SnSb2Te4(0001)/SrO(100) by r2SCAN+rVV10 → work of separation 0.344 J/m², shortest distance across 3.50 Å, interface dipole 0.561 eV
Nb5Se4(100)/InP(110) by r2SCAN+rVV10 (remark: this method failed a lab check: work of separation) → work of separation 0.403 J/m²
KCl(100)/SnS2(0001) by r2SCAN+rVV10 → work of separation 0.211 J/m², shortest distance across 3.49 Å, interface dipole -0.0651 eV
Pmmn Ag3Sn(001) on R-3m KPrO2(0001) by r2SCAN+rVV10 (remark: this method failed a lab check: work of separation) → work of separation 0.329 J/m²
cubic ZnS(110)/InAs(110) by r2SCAN+rVV10 → work of separation 0.353 J/m², shortest distance across 2.33 Å, interface dipole 0.223 eV
TaB2(0001)/CoPt(101) by r2SCAN+rVV10 → work of separation 5.29 J/m², shortest distance across 2.45 Å, contact potential -0.213 eV
NdMg2(100)/AlP(100) by r2SCAN+rVV10 (remark: this method failed a lab check: work of separation) → work of separation 2.38 J/m²
FeNi3(111)/Ni3B(010) by r2SCAN+rVV10 → work of separation 4.87 J/m², shortest distance across 2.34 Å, contact potential 0.157 eV
CoSn2(101)/Cu(100) by r2SCAN+rVV10 → work of separation 2.38 J/m², shortest distance across 2.51 Å, contact potential -0.233 eV
hexagonal CdS(0001)A/Sb2Te3(0001) by r2SCAN+rVV10 → work of separation 0.365 J/m², shortest distance across 3.15 Å, interface dipole 0.622 eV
MgSiN2(010)/Si(110) by r2SCAN+rVV10 → work of separation 2.30 J/m², shortest distance across 1.77 Å, interface dipole -1.47 eV
InTaO4(110)/Ba2TiO4(10-1) by r2SCAN+rVV10 → work of separation 1.55 J/m², shortest distance across 1.99 Å, interface dipole 1.92 eV